[MS2] As1 Br1 W1 (space group P-3m1, #164) (remark: doubtful: it includes the strain energy of another functional's geometry): energy relative to the P63mc order = 23.13 meV/atom
[GFN1-xTB (tight binding)] S1 Se1 W1 (space group P-6m2, #187), P-6m2-ordered, unlike-pair fraction 35%: energy relative to the P63mc order = 1.162 meV/atom
[PBEsol] HgMgSe2 (space group P3m1), P3m1 order with 38% unlike pairs: energy relative to the P63mc order = -4.168 meV/atom
[r²SCAN] C2 Si1 Zr1 (space group P3m1, #156), P3m1-ordered, unlike-pair fraction 38% (remark: doubtful: it includes the strain energy of another functional's geometry): energy relative to the P63mc order = -43.68 meV/atom
[PBEsol] Cd1 Mg1 Se2 (space group P3m1, #156), P3m1-ordered, unlike-pair fraction 38% (remark: doubtful: it includes the strain energy of another functional's geometry): energy relative to the P63mc order = 1.777 meV/atom
[PBEsol] Al1 Ga2 N3 (space group P3m1, #156), P3m1-ordered, unlike-pair fraction 17%: energy relative to the P63mc order = -1.040 meV/atom
[r²SCAN] Al1 C1 Cr1 Ti1 (space group P-3m1, #164), P3m1-ordered, unlike-pair fraction 17% (remark: doubtful: it includes the strain energy of another functional's geometry): energy relative to the P63mc order = 29.12 meV/atom
[SevenNet-l3i5 (machine-learned potential)] WSiC2 (space group P3m1), P3m1 order with 25% unlike pairs: energy relative to the P63mc order = -54.18 meV/atom